First-principles data

When Pt₂Pd₂Fe₃Co₃ (Pmn2₁) (2:2 superlattice) is calculated with PBEsol, the mean distance from Fe to its 11 nearest neighbours is 2.568 Å.